{"formula": "N5O2Sc7", "sg": "C2/m, no. 12", "xc": "DFT-PBEsol", "bulk modulus B [GPa]": 208}
{"formula": "Cl3NSc3", "sg": "I4_132, no. 214", "case": "wavelength: 1000, thickness: 10", "xc": "r²SCAN, from the optical spectrum", "plasma frequency of the Drude term [eV]": 2.08}
{"formula": "MgTe", "sg": "F-43m, no. 216", "xc": "MPB, on r²SCAN with the gap of HSE06", "minimum wavelength for anomalous GVD in a waveguide [nm]": 770}
{"formula": "GeHg2Se4", "sg": "Pc, no. 7", "xc": "r²SCAN+rVV10", "magnetization M [Bohr magnetons per atom]": 0.00}
{"formula": "MgZn3Sb4", "sg": "Pc", "case": "temperature: 600, bands: hse06, carriers: holes, doping: 19", "xc": "r²SCAN's bands fitted to HSE06's (with spin-orbit coupling)", "electronic band gap used (HSE06 hybrid functional, spin-orbit effects included) [eV]": 0.70}
{"formula": "CaGeSe2", "sg": "Pm", "case": "(001) surface", "xc": "r²SCAN+rVV10", "remark": "may be polar", "surface energy σ [J m-2]": 0.57}
{"formula": "Al3NO3", "sg": "P6_3/m, no. 176", "xc": "DFT-HSE06", "magnetization M [Bohr magnetons per atom]": 0.00}
{"formula": "ClInSb2Se4", "sg": "C2/m, no. 12", "xc": "DFT-HSE06", "calculated energy gap [eV]": 1.55}
{"formula": "C2SeTi3", "sg": "P6_3/mmc, no. 194", "xc": "DFT-r2SCAN", "volume [Å3/atom]": 12.3}
{"formula": "pseudobrookite-type Al2O5Ti", "xc": "DFT-r2SCAN", "bulk modulus B [GPa]": 203}
{"formula": "ordered TlIn0.5Ga0.5Te2", "sg": "I-42m, no. 121", "case": "temperature: 300", "xc": "r²SCAN+rVV10", "κL along the highest-κ direction at 300 K (r2SCAN, BTE) [W/(m·K)]": 0.80, "average lattice thermal conductivity κL at 300 K without isotope scattering (Boltzmann transport equation, r2SCAN) [W/(m·K)]": 0.45, "four-phonon contribution to the total scattering rate of heat-carrying phonons at 300 K (BTE, r2SCAN) [%]": 30.8, "thermal-conductivity-weighted median phonon mean free path at 300 K from r2SCAN BTE calculations [nm]": 3.4, "κ_lat along the a axis at 300 K from the phonon Boltzmann equation in r2SCAN [W/(m·K)]": 0.27, "κ_lat,b (300 K, BTE, r2SCAN) [W/(m·K)]": 0.27}
{"formula": "ScZr4C4O", "sg": "I4/m", "xc": "DFT-r2SCAN", "shear modulus G [GPa]": 169, "Young's modulus E [GPa]": 402}
{"formula": "MoO5S", "sg": "P-1, no. 2", "xc": "r²SCAN+U", "density [g/cc]": 3.93, "E_hull (compound itself excluded from the hull) [meV per atom]": -78}
{"formula": "As2Be3SiTe2", "sg": "Cmm2, no. 35", "xc": "DFT-HSE06", "calculated energy gap [eV]": 1.02}
{"formula": "SrY2Te3", "sg": "Immm", "xc": "r²SCAN+rVV10", "magnetization M [Bohr magnetons per atom]": 0.00}
{"formula": "AgAl2SbTe2", "sg": "I-4m2", "xc": "r²SCAN+rVV10", "density [g/cc]": 4.98, "E_hull (compound itself excluded from the hull) [meV per atom]": 22, "cohesive energy of the solid [eV atom⁻¹]": 3.40}
{"formula": "Cu2Se3SiTeZn", "sg": "Cm, no. 8", "xc": "DFT-r2SCAN", "shear modulus G [GPa]": 30, "Young's modulus E [GPa]": 79}
{"formula": "As2S3", "sg": "R-3m, no. 166", "experiment": "As2S3 (amorphous): formation enthalpy = -66.9 kJ/mol, or -0.139 eV/atom (298.15 K)", "xc": "r²SCAN+rVV10", "formation enthalpy [eV atom⁻¹]": -0.07}
{"formula": "Ag2MgS4Sn", "sg": "I-4, no. 82", "xc": "DFT-r2SCAN", "density [g/cc]": 4.23, "E_hull (compound itself excluded from the hull) [meV per atom]": 5, "cohesive energy of the solid [eV atom⁻¹]": 3.48}
{"formula": "Zn3GaSbTe3", "sg": "Pmm2", "xc": "r²SCAN+rVV10", "calculated energy gap [eV]": 1.17}
{"formula": "ordered Mg0.2Cd0.8S(310)", "sg": "I-4, no. 82", "xc": "r²SCAN+rVV10", "surface energy σ [J m-2]": 0.78}
{"formula": "Li4O7Ta2", "sg": "P-1, no. 2", "xc": "DFT-r2SCAN", "magnetization M [Bohr magnetons per atom]": 0.00}
{"formula": "Ta2Nb2C3S2", "sg": "P-3m1", "xc": "r²SCAN+D4", "volume [Å3/atom]": 13.7}
{"formula": "Ge2HoRh(103)", "sg": "Immm, no. 71", "xc": "DFT-r2SCAN", "surface energy σ [J m-2]": 1.24}